DFT results

At the DFT-HSE06 level, CsMnSb (space group P4/nmm, #129) shows an electronic permittivity of 7.36, a refractive index of 2.71, a birefringence of 0.471, a reflectance below the gap of 0.213 and an electronic polarisability of 16.2 Å³ per formula unit.
According to HSE06 with spin–orbit coupling, negative charge carriers (e⁻) in AsO2 (space group Pnma, #62) has a Seebeck coefficient at 900 K (doping 1e+18 per cm³) of -720 μV/K, a Seebeck coefficient at 900 K (doping 1e+19 per cm³) of -521 μV/K, a Seebeck coefficient at 900 K (doping 1e+20 per cm³) of -325 μV/K and a Seebeck coefficient at 900 K (doping 1e+21 per cm³) of -144 μV/K.
Measurements on SrBi2Ta2O9 (Cmc21) find a static permittivity of 200. At the DFT-r2SCAN level, Aurivillius-phase SrBi2Ta2O9 (space group Cmc21) shows a static dielectric constant of 75.5.
At the r²SCAN+rVV10 level, Al2SiTe (space group I-42d, #122) (600 K) shows a frequency below which heat is carried in 100 nm grains (50%) of 62 cm-1 and a frequency below which heat is carried in 100 nm grains (90%) of 137 cm-1.